compound & space group & system & functional & lowest ω$_{opt}$(Γ) (< 0 if imaginary) [cm^-1] & directionally averaged long-wavelength refractive index & experiment \\
\hline
K$_{2}$TaNbO$_{6}$ & No. 44 & (010) biaxial strain, ε = -2% & r²SCAN & -184.3 & 2.293 & KTa0.5Nb0.5O3 (alloy): refractive index = 2.275 (film, at 488 nm) \\